{"compound": "cubic perovskite KNiF₃", "method": "r2SCAN0", "atomic volume [A^3/atom]": 12.7}
{"compound": "Rb₃Nb₂AsSe₁₁", "space_group": "Cc, monoclinic", "method": "BEEF-vdW", "ΔEf [eV/atom]": -0.76}